Calculated properties

compound; symmetry; case; functional; result
Ti₄GaC₂; Cmcm, No. 63; neutral Ga-on-Ti antisite defect (14-fold site), supercell size: 42 atoms; DFT-LDA; D(E) averaged from about 0.4 eV below to about 0.4 eV above EF 0.534 states/eV per atom
HfIrCoIn; Imm2, No. 44; -; vdW-DF2; "D(E) averaged from about 0.4 eV below to about 0.4 eV above EF 0.444 states/eV per atom; DOS spin polarization near EF 32.80 %; largest local magnetic moment (spin contribution) 0.976 μ_B"
IrAl3; P63/mmc; -; vdW-DF3-opt1; D(E) averaged from about 0.4 eV below to about 0.4 eV above EF 0.227 states/eV per atom
AuAg₇; Fm3̄m, No. 225; Pt incorporated on the Ag sublattice (next to 12 Ag), 1/28 substitution; AM05; D(E) averaged from about 0.4 eV below to about 0.4 eV above EF 0.263 states/eV per atom
Zr₂Ru₃PdSi₃; Amm2, No. 38; neutral Ru vacancy defect (site 2 of 2), supercell size: 36 atoms; HSE12s; D(E) averaged from about 0.4 eV below to about 0.4 eV above EF 0.371 states/eV per atom
Ti3AuN; Cmcm; C substituting for N, 1 in 6; vdW-DF; D(E) averaged from about 0.4 eV below to about 0.4 eV above EF 0.797 states/eV per atom
BiSbTe₃; C2/m, No. 12; P incorporated on the Te sublattice (next to 4 Te), with 8.33% phosphorus; sX-LDA; D(E) averaged from about 0.4 eV below to about 0.4 eV above EF 0.304 states/eV per atom
VTiCN; R3m, No. 160; neutral C vacancy defect (next to 6 V), supercell size: 32 atoms; r²SCAN; D(E) averaged from about 0.4 eV below to about 0.4 eV above EF 0.440 states/eV per atom